First-principles data

According to r2SCAN, Zr2BiAs [#194] has a density of states at the Fermi level with spin-orbit coupling of 0.27 per eV per atom.
According to r2SCAN+rVV10, K2CuNbSe4 [#70] has an electron DOS effective mass of 3.0 mₑ, a NC (300 K) of 1.3e+20 cm^-3, an energy separation to the next conduction band of 0.00 eV, an effective mass of holes of 1.9 mₑ, a density of states effective mass of holes of 5.3 mₑ and an effective density of states in the valence band at 300 K of 3.1e+20 cm^-3.
At the r2SCAN+U shifted to the HSE06 gap level, GeVF4 [Pmn21] shows a refractive index n (λ → ∞) of 1.69, a high-frequency dielectric constant ε∞ of 2.87, a 589 nm refractive index of 1.73, a long-wavelength birefringence of 0.026, a birefringence at 589 nm of 0.025 and an Abbe number of 26.
According to r2SCAN, Ni2IrZn6 [#164] has a width of the photon-energy range with hyperbolic dispersion of 0.00 eV and an average imaginary part of the interband relative permittivity (800–2500 nm) of 42.
At the r2SCAN level, YZr2Zn6 [#191] shows a mean atomic volume of 17.9 Å³/atom.
According to r2SCAN, ordered Ba0.5Ca0.5Mg3 [#38] has a size of the Ca NMR quadrupolar coupling CQ of 1.14 MHz and a position of the highest-frequency peak in the calcium NQR spectrum of 0.242 MHz.
According to r2SCAN, CaHfAu2 [#123] has an unscreened plasma frequency of 4.68 eV, a vF,rms of 5.66 ×10⁵ m/s, a ρλ of 13.7 ×10⁻¹⁶ Ω m², a minimum plasma frequency of 2.83 eV, a maximum Drude plasma frequency of 5.37 eV and an electrical resistivity times electron mean free path (ρ·λ) for transport along the best axis of 10.9 ×10⁻¹⁶ Ω m².
According to HSE06, Ba3ReO5Cl2 [#63] has a maximum magnitude of the atomic-sphere moment μ(Re) of 0.35 Bohr magnetons.
At the r2SCAN level, V6WRu [#38] shows a maximum ρλ over the transport axes of 8.71 ×10⁻¹⁶ Ω m² and a current spin polarization of 4 %.
According to r2SCAN, La6Mg5Sb [#65] has a La 5d PDOS at EF (states/eV/La atom) of 1.15, a La 4f PDOS at EF (states/eV/La atom) of 0.099, a Sb 5s PDOS at EF (states/eV/Sb atom) of 0.016 and a Sb 5p PDOS at EF (states/eV/Sb atom) of 0.21.
According to r2SCAN+U+rVV10, AgCuBr3 [#15] has a copper electric field gradient (Vzz) of -0.99 ×10²¹ V/m², a quadrupole asymmetry parameter for copper of 0.57, a size of the Cu NMR quadrupolar coupling CQ of 5.26 MHz and a position of the highest-frequency peak in the copper NQR spectrum of 2.77 MHz.
According to r2SCAN shifted to the HSE06 gap with spin–orbit coupling, AgHI [C2/m] has an index of refraction for b-polarized light (589 nm) of 2.10, an index of refraction at 589 nm approximately perpendicular to the bc-plane of 2.11 and a refractive index at 4° from [001] at a wavelength of 589 nm of 2.18.
At the r2SCAN level, MnRhAu2 [#119] shows a maximum ρλ over the transport axes of 19.3 ×10⁻¹⁶ Ω m².
At the r2SCAN+rVV10 level, K3Ho3US8 [R-3m] shows a mn* parallel to the (001) plane of 7.1 mₑ.
According to r2SCAN, Rb4AcNp3O12 [#229] has a mean atomic volume of 17.0 Å³/atom.
According to r2SCAN+rVV10, Fr2CuAsI6 [#225] has a ΔEf of -0.81 eV/atom.
According to r2SCAN, YNi2Ga5 [Immm] has an absorption cross section per unit volume of a small sphere in water from 400 to 700 nm of 13 μm²/μm³ and an absorption cross section per unit volume of a small sphere in water from 700 to 1350 nm of 5.4 μm²/μm³.
According to r2SCAN, Li3PaSe4 [P2/c] has a mean Bader effective charge QB of Li of 0.91 e, a mean Bader effective charge QB of Pa of 2.17 e and a mean Bader effective charge QB of Se of -1.22 e.
At the r2SCAN+rVV10 shifted to the HSE06 gap level, Cs5TaS4Br2 [#38] shows an index of refraction along a at a wavelength of 589 nm of 1.89, an index of refraction for b-polarized light (589 nm) of 1.87 and a refractive index along the c axis at 589 nm of 1.88.
According to r2SCAN+rVV10, Rb2CdSbH [#11] has an average electron effective mass of 0.26 mₑ.
According to r2SCAN+rVV10, C8H17ClF2N3O2P [#2] has a mean Bader effective charge QB of C of 0.46 e, a mean Bader effective charge QB of H of 0.10 e, a mean Bader effective charge QB of P of 3.70 e, a mean Bader effective charge QB of O of -1.37 e, a mean Bader effective charge QB of N of -1.62 e and a mean Bader effective charge QB of Cl of -0.20 e.
According to r2SCAN, Hf3Ti2Al4 [#12] has a mean atomic volume of 18.2 Å³/atom.
At the r2SCAN level, Y3IrIn5 [#189] shows an In 5p orbital occupancy per atom of 2.3 and a DOS-weighted average of E − EF over occupied In 5p states of -2.60 eV.
According to r2SCAN+rVV10, Ba6Ag2Al [Fmmm] has a mean atomic volume of 43.5 Å³/atom.